Computed values

With DFT-PBE, we obtain for a sheet of VCl3 (+1.2% biaxial strain in its plane) a density of states N(E) averaged over approximately EF ± 0.2 eV of 0.768 states/eV per atom, a spin polarization near EF of 100 %, a maximum site-projected spin moment of 1.918 μ_B, a strain energy of 0.171 meV/atom and an average in-plane stress (tensile positive) of 0.412 N/m.

Calculations on PbSi3CGe3 [Pmm2] with PW91 yield a density of states N(E) averaged over approximately EF ± 0.2 eV of 0.020 states/eV per atom.

Calculations on Co2GdSi2 [I4/mmm] with DFT-PBE yield a density of states N(E) averaged over approximately EF ± 0.2 eV of 0.616 states/eV per atom, a spin polarization near EF of 9.73 % and a maximum site-projected spin moment of 6.797 μ_B.

Calculations on Ga2BAsSb2 [Imm2] with DFT-PBE yield a density of states N(E) averaged over approximately EF ± 0.2 eV of 0.082 states/eV per atom.